formula, case, functional, remark, energy of the crystal that it was cut from relative to the bulk monoclinic (P21/c) phase [meV per cation]
isolated slab with 5 metal-atom layers built from bulk P42/nmc ZrO2 in the (110) orientation, "clean slab with symmetry constraints, indexed to a 3.6 × 3.6 × 5.2 Å bulk cell", r2SCAN+rVV10, not checked against measurements, 60.9
a free-standing (110) film of 6 cation layers cut from tetragonal (P42/nmc) Hf0.5Zr0.5O2, "indexed on a 3.6 × 3.6 × 5.2 Å cell, Hf and Zr in alternate planes, with 2 NH3 taken up on each face per 26 Å² cell", HSE06 on r2SCAN+rVV10 geometries, not checked against measurements, 124.8
"unsupported r-HfO2(111) film (R3, 5 cation layers)", "indexed on a 5.1 × 5.1 × 5.1 Å cell, in-plane lattice relaxed, with areas as cut, bare, faces named by its polarization as cut", PBEsol on r2SCAN+rVV10 geometries, not checked against measurements, 192.5